Compound  Space group  Case  Method  Frequency below which heat is carried in 100 nm grains (50%) [cm-1]  Frequency below which heat is carried in 100 nm grains (90%) [cm-1]
strontium calcium phosphide SrCa2P2  P-3m1, trigonal  at 600 kelvin  r²SCAN+rVV10  69  235
bismuth nickel gallium oxide Bi2NiGaO6  R3, rhombohedral  at 600 kelvin  r²SCAN+U  52  187